Simulation summary

Within LAK on r²SCAN geometries, an O atom (bonded to 3 In; 2.62 Å from the defect) at an O vacancy holding one H (charge +1; as H on metal; the missing O was bonded to 2 In and 2 Ga; nearest metals Ga at 1.8 Å, Ga at 2.1 Å, In at 2.5 Å, In at 2.5 Å and Zn at 3.2 Å) in amorphous 4:2:3 indium-gallium-zinc oxide (remark: such values missed their lab check; a learned potential made the glass) is found to have a nuclear quadrupole coupling constant C_Q of ¹⁷O of 5.25 MHz.